{"compound": "H2InFeS4", "space_group": "Pm", "method": "DFT-PBEsol", "mean first-shell distance at the S site [angstrom]": 2.095}
{"compound": "Cu2P2S7", "space_group": "#12", "method": "DFT-PBEsol", "mean first-shell distance at the S site [angstrom]": 2.083}